Computed values

tetragonal CdTiAl2 in No. 123 | mBEEF | electronic density of states near the Fermi level (within about 0.4 eV) 0.361 states/eV per atom
monoclinic Hf2CoSb in No. 11 | DFT (r2SCAN) | average distance from Hf to its 2 nearest neighbors 2.610 Å
tetragonal Pt4Ag2InGa in No. 123, 1 + 1 superlattice | SCAN | electronic density of states near the Fermi level (within about 0.4 eV) 0.257 states/eV per atom
AgGaS2 in P-4m2 | SevenNet-0+D3(BJ) (machine-learned potential) | formation energy from the elements -0.56 eV/atom; vs expt.: AgGaS2 (I-42d): formation enthalpy -302.8 kJ/mol (298 K, EMF)
tetragonal RbKBa2P2 in No. 115, 1 + 1 superlattice | hybrid DFT (HSE06) | formation energy from the elements -0.74 eV/atom
PbZnSeTe, sheet, two layers, turned 180°, Se over a hollow | HSE06+D3 (remark: doubtful) | valence band maximum below the vacuum level 5.73 eV
orthorhombic Pd3CuAgSb in No. 47, 1 + 1 superlattice | DFT (PBEsol) | formation energy from the elements -0.23 eV/atom
monoclinic Ta2CoAgCu4 in No. 11, 2 + 2 superlattice | DFT (PBEsol) | V/N 13.4 Å^3/atom
orthorhombic LaSc3P4 in No. 65 | DFT (r2SCAN) | volumetric mass density 3.909 g/cm³ | nearest-neighbor distance averaged over all atoms 2.709 Å | a 7.820 Å | lattice parameter b 11.05 Å | c lattice constant 3.911 Å | average distance from P to its 6 nearest neighbors 2.766 Å
monoclinic Ba2SbSnAs in No. 11 | DFT (PBEsol) | formation energy from the elements -0.83 eV/atom
hexagonal MgAuB4 in No. 191, 1 + 1 superlattice | PET-OMat-S (machine-learned potential) | formation energy from the elements 0.26 eV/atom
LaFI2, atomically thin sheet, two layers, turned 180°, I over F | r2SCAN+D3(BJ) | valence band maximum below the vacuum level 6.77 eV
V2CoNiSi2 in P-6m2, 1 + 1 superlattice | DFT (r2SCAN) | formation energy from the elements -0.47 eV/atom
trigonal TiCo2As2 in No. 164 | DFT (r2SCAN) | formation energy from the elements -0.43 eV/atom
CaBrCl in P-421m, 2 + 2 superlattice | DFT (PBEsol) | volumetric mass density 2.841 g/cm³ | nearest-neighbor distance averaged over all atoms 2.752 Å | a 6.541 Å | c lattice constant 8.493 Å | average distance from Br to its 3 nearest neighbors 2.852 Å | average distance from Cl to its 3 nearest neighbors 2.749 Å
monoclinic Cs3RbSn4Bi4 in No. 8 | MACE-MPA-0 (machine-learned potential) | formation energy from the elements -0.28 eV/atom